Computed values

Compound & Symmetry & Case & Theory & Result \\
\hline
Be2SnSiAs4 & I-4 & -0.8% biaxial strain in the (110) plane & HSE & lowest zone-center optical phonon frequency (negative if imaginary) 99.98 cm-1 \\
Cd1 O6 Zn5 & P3m1 & - & GGA-PBEsol & lowest zone-center optical phonon frequency (negative if imaginary) 34.96 cm-1; directionally averaged lattice thermal conductivity κ$_L$ at 300 K 13.26 W/(m K); lattice thermal conductivity perpendicular to the c axis at 300 K 16.58 W/(m K); orientation-averaged phonon thermal conductivity at 300 K for isotopically pure material 14.22 W/(m K) \\